Computed values

When P out-diffusion at the Rh(100) surface (1.7 P atoms/nm², from the most stable site 2.15–4.3 Å below the surface to the most stable surface site) is calculated with r2SCAN+rVV10 + harmonic transition-state theory on rescaled rev-vdW-DF2 geometries and vibrations (remark: not checked against measurements; a host atom moved far off its site; the saddle leads to a state with a displaced host atom), the log10 of the rate constant in s⁻¹ (200 °C) is 7.7, the log10 of the rate constant in s⁻¹ (300 °C) is 8.6 and the log10 of the rate constant in s⁻¹ (400 °C) is 9.2. When outward diffusion of H at the Ru(10-11) surface (the most weakly bound atom of an adsorbed layer of 10.6 H atoms/nm² (7 per cell), with the others left on the surface, from its most stable site 2.15 to 4.3 Å deep to that up to 2.15 Å deep, no tunneling) is calculated with r2SCAN+rVV10 + harmonic transition-state theory on rescaled rev-vdW-DF2 geometries and vibrations (remark: not checked against measurements), the log10 of the rate constant in s⁻¹ (200 °C) is 3.3, the log10 of the rate constant in s⁻¹ (300 °C) is 5.0 and the log10 of the rate constant in s⁻¹ (400 °C) is 6.2.